Computed values

GGA-PBEsol predicts that cubic intermetallic La$_3$CoSn [Pm$\bar{3}$m, cubic] has a lattice constant a of 5.209 Å, a density of 6.983 g/cm³ and a mean distance to the nearest neighbour of 2.820 Å.